| compound | symmetry | case | theory | remark | result |
|---|---|---|---|---|---|
| Co2GeSi | P21 | (100) surface, 9.1 Å film | PBE | - | work function 4.5 eV |
| hcp Cu | - | (0001) surface plane, 8.3 Å film | PBEsol | - | density of states within about 0.2 eV of the Fermi level 0.361 states/eV per atom |
| magnesium zinc tin oxide Mg3ZnSn2O8 | R-3m | - | PBE | - | mean electron effective mass 0.24 m_e |
| tetragonal C2Sr | I4/mmm | (110) surface plane, 14.6 Å film | PBEsol | doubtful: it includes the strain energy of another functional's geometry | surface energy 0.4 J/m2 |
| cubic Laves phase SrPd2 | Fd-3m | neutral Pd vacancy, 24-atom cell, Pd-rich | PBE | doubtful: it includes the strain energy of another functional's geometry | formation energy 1.6 eV |
| ClIK2 | P4/mmm | - | r2SCAN | - | volume 38 Å³/atom |
| chalcopyrite AlCuS2 | - | (110) surface plane, 5.7 Å film | PBE | - | surface energy 0.5 J/m2 |
| mercury telluride HgTe | F-43m | (110) surface plane, 4.7 Å film | optB88-vdW | doubtful: it includes the strain energy of another functional's geometry | surface energy 0.3 J/m2 |
| TiTaAl4 | Amm2 | (010) surface, 3.9 Å film | PBE | doubtful: it includes the strain energy of another functional's geometry | surface energy 1.8 J/m2 |
| PbSiC2 | P-4m2 | neutral Pb interstitial, 32-atom cell, from the pure elements | PBE+D3 | - | formation energy 7.1 eV |
| ReSSe | P-3m1 | two-dimensional crystal, 1 layer | PBE+D3(BJ) | - | cleavage energy 0.6 J/m2 |
| tin germanide SnGe | P63mc | (10-10) surface plane, 7.5 Å film, hydrogen-capped | LDA | - | ionization energy 4.6 eV |
| Cs4Li2InGaCl12 | I4/mmm | - | PBEsol | doubtful: the cell and its end members may not have kept one structure | energy of mixing from Cs2LiInCl6 and Cs2LiGaCl6 in the P4/mmm structure -1.502 meV/atom |
| Hf-Zr compound HfZr | P-6m2 | - | PBEsol | - | density of states within about 0.2 eV of the Fermi level 0.907 states/eV per atom; mean Fermi velocity 3.285 10⁵ m/s |
| Rh-Cu-Al compound RhCuAl2 | P4/mmm | (110) surface plane, 8.4 Å film | PBEsol | - | surface energy 1.6 J/m2 |
| antifluorite Li2S | Fm-3m | (110) surface plane, 6.1 Å film | PBEsol | - | ionization energy 5.3 eV |